Calculated properties

LuCu2O4 [#88] by BEEF-vdW → D(E) averaged from about 0.4 eV below to about 0.4 eV above E_F 0.363 states/eV per atom, spin polarisation of the electronic states near the Fermi level 37.81 %, maximum spin magnetic moment on a single atom 0.254 μ_B
BaZn2Si [#194] by HSEsol → calculated band gap 0.00 eV